Q: What does LDA give for In$_{2}$Ti$_{2}$N (R$\bar{3}$m, rhombohedral) (remark: doubtful: it includes the strain energy of another functional's geometry)?
A: The heat of formation is -1.1 eV per atom.

Q: What does r2SCAN give for NiGe$_{2}$ (Pnnm, orthorhombic)?
A: The heat of formation is -0.1 eV per atom.

Task: estimate the TM result for ordered Ca$_{2}$Pt$_{2}$Zn$_{0.5}$Cd$_{0.5}$ (Pmmm, orthorhombic) (superlattice, 1/1 stacking) (remark: doubtful: it includes the strain energy of another functional's geometry).
Answer: heat of formation -0.7 eV per atom

Task: estimate the BLYP result for FeCoRuGe (R-3m) (2 + 2 superlattice) (remark: doubtful: it includes the strain energy of another functional's geometry).
Answer: heat of formation 0.0 eV per atom

Task: estimate the PET-OMat-S (machine-learned potential) result for Al$_{4}$Co$_{2}$Mn (P4/mmm, tetragonal) (remark: not the ground state).
Answer: heat of formation -0.4 eV per atom

Task: estimate the SevenNet-l3i5 (machine-learned potential) result for FeB-type ZrGe.
Answer: heat of formation -0.8 eV per atom

Task: estimate the PBEsol result for Au$_{3}$Pd$_{3}$Mg$_{2}$ (Pmm2, orthorhombic) (superlattice, 1/1 stacking).
Answer: heat of formation -0.5 eV per atom

Q: What does r2SCAN+D3(BJ) give for Sn$_{2}$AlY$_{2}$ (Immm, orthorhombic) (remark: doubtful: it includes the strain energy of another functional's geometry)?
A: The heat of formation is -0.7 eV per atom.

Q: What does r2SCAN give for Al$_{4}$CuNiCo$_{2}$ (Pmm2, orthorhombic) (remark: doubtful: it includes the strain energy of another functional's geometry)?
A: The heat of formation is -0.5 eV per atom.

Q: What does HSE06 give for ordered TiTa$_{0.5}$Nb$_{0.5}$ (P2$_{1}$/m, monoclinic) (superlattice, 2/2 stacking) (remark: doubtful: it includes the strain energy of another functional's geometry)?
A: The heat of formation is 0.1 eV per atom.

Task: estimate the rVV10 result for ZrMoSe4 (Cm).
Answer: heat of formation -0.8 eV per atom

Q: What does PBEsol give for Mo$_{3}$Ta (Immm, orthorhombic)?
A: The heat of formation is -0.1 eV per atom.